DFT-r2SCAN run on LuSF (space group No. 166) finished: density = 6.84 g/cm^3, decomposition energy (negative if stable) = 14 meV/atom, cohesive energy (E_coh) = 5.95 eV atom⁻¹; vs experiment: LuSF (hexagonal β, P63/mmc): density = 6.73 g/cm³ (X-ray density)
r²SCAN+rVV10 run on antiperovskite AlLa3N (space group No. 221) finished: density = 5.79 g/cm^3, decomposition energy (negative if stable) = -62 meV/atom, cohesive energy (E_coh) = 5.15 eV atom⁻¹, density of states at the Fermi energy = 0.46 per eV per atom
DFT-r2SCAN run on CuLiBr2 (space group No. 122) finished: density = 4.03 g/cm^3, decomposition energy (negative if stable) = 30 meV/atom, cohesive energy (E_coh) = 3.06 eV atom⁻¹
DFT-r2SCAN run on LiZnAs (space group P63mc) finished: density = 4.91 g/cm^3, decomposition energy (negative if stable) = 34 meV/atom, cohesive energy (E_coh) = 2.57 eV atom⁻¹; vs experiment: LiZnAs (zincblende, F-43m): density = 4.58 g/cm³
r²SCAN+rVV10 run on ScTe (space group Fm-3m) finished: density = 5.70 g/cm^3, decomposition energy (negative if stable) = 76 meV/atom, cohesive energy (E_coh) = 4.65 eV atom⁻¹, density of states at the Fermi energy = 0.73 per eV per atom; vs experiment: ScTe (hexagonal, P63/mmc): density = 5.65 g/cm³ (298 K)
DFT-PBE run on A15 Nb3Ga (space group Pm-3n) finished: density = 8.32 g/cm^3, decomposition energy (negative if stable) = 41 meV/atom, cohesive energy (E_coh) = 6.08 eV atom⁻¹, density of states at the Fermi energy = 1.71 per eV per atom
DFT-r2SCAN run on RaSr3 (space group Pm-3m) finished: density = 3.33 g/cm^3, density of states at the Fermi energy = 1.03 per eV per atom
BEEF-vdW run on KBa4Zn2Al3Bi (space group P-6m2) finished: density = 4.68 g/cm^3, density of states at the Fermi energy = 0.23 per eV per atom
DFT-r2SCAN run on Ga2ErCa3 (space group No. 31) finished: density = 4.30 g/cm^3, decomposition energy (negative if stable) = 40 meV/atom, density of states at the Fermi energy = 0.76 per eV per atom
DFT-r2SCAN run on InF3 (space group Imma) finished: density = 4.43 g/cm^3, decomposition energy (negative if stable) = 8 meV/atom, cohesive energy (E_coh) = 4.06 eV atom⁻¹; vs experiment: InF3 (R-3c): cohesive energy = 4.31 eV per atom (heats of formation); InF3 (hexagonal, R-3c): density = 4.39 g/cm³ (298 K)
DFT-r2SCAN run on Tl2Na3 (space group No. 166) finished: density = 5.90 g/cm^3, decomposition energy (negative if stable) = 2 meV/atom, cohesive energy (E_coh) = 1.63 eV atom⁻¹, density of states at the Fermi energy = 0.38 per eV per atom
r²SCAN+rVV10 run on Bi4O7 (space group Cmcm), no spin finished: density = 9.67 g/cm^3, cohesive energy (E_coh) = 3.96 eV atom⁻¹
r²SCAN+rVV10 run on tetragonal YLiO2 finished: density = 4.21 g/cm^3, decomposition energy (negative if stable) = 34 meV/atom, cohesive energy (E_coh) = 6.10 eV atom⁻¹; vs experiment: YLiO2 (phase not stated): density = 4.12 g/cm³
DFT-r2SCAN run on Cu2MgTh2P4 (space group No. 166) finished: density = 6.76 g/cm^3, cohesive energy (E_coh) = 4.91 eV atom⁻¹
DFT-r2SCAN run on AgMgSb (space group No. 216) finished: density = 6.11 g/cm^3, decomposition energy (negative if stable) = 20 meV/atom, cohesive energy (E_coh) = 2.64 eV atom⁻¹, density of states at the Fermi energy = 0.12 per eV per atom
DFT-r2SCAN run on BeNiLiSi (space group No. 216) finished: density = 4.23 g/cm^3, cohesive energy (E_coh) = 4.01 eV atom⁻¹, density of states at the Fermi energy = 0.235 per eV per atom